tetragonal GaPt₆Mg in P4/mmm, #123, Cu at the Pt position (next to 4 Mg and 8 Pt), on 1 of 24 sublattice sites | DFT (PBEsol) | density of states within about 0.4 eV of the Fermi energy: 0.648 states/eV per atom
cubic AlCuPdRh in F4̄3m, #216, neutral antisite Rh on the Pd sublattice, simulation box of 32 atoms | hybrid DFT (HSE06) | density of states within about 0.4 eV of the Fermi energy: 0.280 states/eV per atom
tetragonal Zn₂AgMgSe₄ in I4̄2m, #121, neutral antisite Ag on the Mg sublattice, simulation box of 32 atoms | DFT (r2SCAN) | density of states within about 0.4 eV of the Fermi energy: 0.504 states/eV per atom
Y6C3Se2 in C2/m, neutral C vacancy (site 2 of 2), 33-atom cell | DFT (PBEsol) | density of states within about 0.4 eV of the Fermi energy: 0.473 states/eV per atom
Ir in I4/mmm, Nb substituting for Ir, 1 in 36 | DFT (LDA) | density of states within about 0.4 eV of the Fermi energy: 0.935 states/eV per atom
monoclinic In₃Zn₈Ca₃ in C2/m, #12, Ga at the In position (8-fold site), on 1 of 6 sublattice sites | DFT (r2SCAN) | density of states within about 0.4 eV of the Fermi energy: 0.352 states/eV per atom
triclinic SnGe₁₃ in P1, #1 | HISS | density of states within about 0.4 eV of the Fermi energy: 0.004 states/eV per atom
Mg2Y2Cu in C2/c, neutral Mg vacancy, 30-atom cell | r2SCAN+SOC | density of states within about 0.4 eV of the Fermi energy: 0.821 states/eV per atom
B2 nickel monoaluminide, W at the Al position, on 1 of 16 sublattice sites | TASK | density of states within about 0.4 eV of the Fermi energy: 0.460 states/eV per atom
cubic Ag₃Pt in Pm3̄m, #221, Mo at the Pt position, Mo doping level: 25% | DFT (PBEsol) | density of states within about 0.4 eV of the Fermi energy: 0.501 states/eV per atom | spin polarisation in the vicinity of the Fermi level: 7.98 % | total spin moment per cell: 3.373 Bohr magnetons | maximum local spin moment: 2.414 Bohr magnetons
TaTiPtAl3 in P63mc | WC | density of states within about 0.4 eV of the Fermi energy: 0.696 states/eV per atom
hexagonal AlNb₄C₂As in P6̄m2, #187, neutral Nb vacancy defect (site 1 of 2), simulation box of 32 atoms | DFT (LDA) | density of states within about 0.4 eV of the Fermi energy: 0.387 states/eV per atom
BaPtGa3 in I4mm, neutral Ga-on-Pt antisite, 25-atom cell | TPSS | density of states within about 0.4 eV of the Fermi energy: 0.474 states/eV per atom
4Hb-tantalum disulphide, Al at the Ta position (site 1 of 2), on 1 of 12 sublattice sites | rMS-RPBEl | density of states within about 0.4 eV of the Fermi energy: 0.476 states/eV per atom
rhombohedral Y₈GeAs₃Te₄ in R3̄m, #166 | DFT (PBEsol) | density of states within about 0.4 eV of the Fermi energy: 0.325 states/eV per atom
monoclinic Hf₆N₅ in C2/m, #12, neutral Hf interstitial, simulation box of 33 atoms | DFT (PBEsol) | density of states within about 0.4 eV of the Fermi energy: 0.364 states/eV per atom